DFT results

| compound | space group | case | method | remark | result |
|---|---|---|---|---|---|
| GeSi5 | Imm2 | (010) surface, 5.8 Å film, hydrogen-capped | PBE0@PBE | - | E_vac − E_VBM 5.42 eV |
| NaCl-type RbH | - | substitutional K impurity at the Rb site, 1/27 substitution | r²SCAN | doubtful | substitution energy -0.02 eV |
| GaAlNP | P3m1 | - | GGA-PBEsol | - | lattice parameter a 3.494 Å; c-axis length 11.50 Å |
| Nb4As3P | Cm | - | PET-OMAD-S (machine-learned potential) | - | enthalpy of formation -0.83 eV per atom |
| Nb5S8 | C2/m | sheet, 1 layer | LDA | doubtful: it includes the strain energy of another functional's geometry | enthalpy of formation -1.40 eV per atom |
| AlB5As6 | #6 | neutral B-site vacancy (site 4 of 5), supercell size: 24 atoms, reference: pure elements | PBE+D3 | doubtful: it includes the strain energy of another functional's geometry | defect formation enthalpy ΔHf 1.47 eV |
| ordered SnS1.5Se0.5 | #12 | nanosheet, 1L | PBEsol+D3(BJ) | - | theoretical direct band gap 1.150 eV |
| Li2Mg | Cmcm | - | BLYP | - | DOS near EF (about ±0.4 eV) 0.479 states/eV per atom |